Computed values

* bare anatase TiO2(101), N atom (in C8H24N4Ta; bonded to 2 C and Ta, and to Ti of the surface; one of 3 alike) of the adsorbed product of the step Ta(NMe2)5 → Ta(NMe2)4* + NMe2*, coverage 0.86 per nm²: PBEsol ΔSCF on r2SCAN+rVV10 geometries (remark: not checked against measurements; the product may have lower forms) nitrogen 1s core-level binding-energy shift relative to N bonded to 2 C and Ta in gaseous Ta[N(CH3)2]5, mean of 5 atoms of this kind 0.73 eV
* amorphous gallium zinc oxide with an atomic Ga:Zn ratio of 1:5, Ga atom (bonded to 4 O at 1.82 to 1.89 Å) (the lower in coupling of 2 such), quenched, defect-free, sample ID 7: DFT-r2SCAN (remark: such values missed their lab check; a learned potential made the glass) C_Q(⁷¹Ga) 11.8 MHz, η (EFG) 0.42